Within DD-PBE0 on HSE06 geometries, a vacancy of Mg next to a vacancy of O in MgO (space group Fm-3m) (charge -1, spin 1/2, about C4v symmetry) is found to have a total spin-up minus spin-down population of the Mg atoms of 0.76 electrons and a total spin-up minus spin-down population of the O atoms of 0.24 electrons.